Calculated properties

According to r2SCAN, tetragonal V8N [P4_2/mnm, No. 136] (at 600 kelvin) has a cubic anharmonicity of the forces at classical thermal amplitudes as a percentage of the harmonic term of 17, a % of heat-carrying phonon scattering from 4ph processes of 12 and a percentage of lattice thermal conductivity from wave-like tunnelling of 3.
At the r2SCAN level, monoclinic Cu2GaAlSe2S2 [C2, No. 5] (at 600 kelvin) shows a cubic anharmonicity of the forces at classical thermal amplitudes as a percentage of the harmonic term of 29, a % of heat-carrying phonon scattering from 4ph processes of 22 and a percentage of lattice thermal conductivity from wave-like tunnelling of 6.
According to r2SCAN+rVV10, BiSbTe3 [P2/m] (at 300 K) has a cubic anharmonicity of the forces at classical thermal amplitudes as a percentage of the harmonic term of 20, a % of heat-carrying phonon scattering from 4ph processes of 7 and a percentage of lattice thermal conductivity from wave-like tunnelling of 10.
At the r2SCAN level, tetragonal Sr2CoScPO3 [P4/nmm, No. 129] (at 300 kelvin) shows a cubic anharmonicity of the forces at classical thermal amplitudes as a percentage of the harmonic term of 16, a % of heat-carrying phonon scattering from 4ph processes of 23 and a percentage of lattice thermal conductivity from wave-like tunnelling of 16.
At the r2SCAN level, tetragonal Ba2HfTiN4 [P4mm, No. 99] (at 300 kelvin) shows a cubic anharmonicity of the forces at classical thermal amplitudes as a percentage of the harmonic term of 14, a % of heat-carrying phonon scattering from 4ph processes of 8 and a percentage of lattice thermal conductivity from wave-like tunnelling of 3.
According to r2SCAN, Mn2SiS4 olivine (at 300 kelvin) has a cubic anharmonicity of the forces at classical thermal amplitudes as a percentage of the harmonic term of 18, a % of heat-carrying phonon scattering from 4ph processes of 7 and a percentage of lattice thermal conductivity from wave-like tunnelling of 12.
According to r2SCAN, orthorhombic Sr2Si5N8 [Pmn2_1, No. 31] (at 600 kelvin) has a cubic anharmonicity of the forces at classical thermal amplitudes as a percentage of the harmonic term of 17, a % of heat-carrying phonon scattering from 4ph processes of 18 and a percentage of lattice thermal conductivity from wave-like tunnelling of 37.
According to r2SCAN+rVV10, tetragonal AgMg2AlTe4 [I-42m, No. 121] (at 300 kelvin) has a cubic anharmonicity of the forces at classical thermal amplitudes as a percentage of the harmonic term of 22, a % of heat-carrying phonon scattering from 4ph processes of 23 and a percentage of lattice thermal conductivity from wave-like tunnelling of 3.